First-principles data

When Mg₂NiZn₃ (space group R3̄m) is calculated with r²SCAN+rVV10, the elongation of the equilibrium crystal shape is 1.12, the equilibrium crystal shape (ECS) flatness is 1, the weighted surface energy of the Wulff shape is 1.524 J/m^2, the E_f of a 5 nm nanoparticle is -0.066 eV per atom and the sphericity of the Wulff shape is 0.97.

We ran DFT (r2SCAN) on Ti₃Co₅ (space group Cmmm) and found that its elongation of the equilibrium crystal shape is 1, its equilibrium crystal shape (ECS) flatness is 1.01, its weighted surface energy of the Wulff shape is 2.428 J/m^2, its E_f of a 5 nm nanoparticle is -0.038 eV per atom and its sphericity of the Wulff shape is 0.95.

When SrCuTeF (space group P4/nmm) is calculated with r²SCAN+rVV10, the elongation of the equilibrium crystal shape is 1, the equilibrium crystal shape (ECS) flatness is 1.21, the percentage of total facet area from the dominant form in the equilibrium morphology is 86 %, the weighted surface energy of the Wulff shape is 0.51 J/m^2, the E_f of a 5 nm nanoparticle is -2.050 eV per atom and the sphericity of the Wulff shape is 0.88.

When NaRe₂O₆ (space group Fm3̄m) is calculated with DFT (r2SCAN), the elongation of the equilibrium crystal shape is 1, the equilibrium crystal shape (ECS) flatness is 1, the percentage of total facet area from the dominant form in the equilibrium morphology is 67 %, the weighted surface energy of the Wulff shape is 1.188 J/m^2, the E_f of a 5 nm nanoparticle is -1.730 eV per atom and the sphericity of the Wulff shape is 0.97.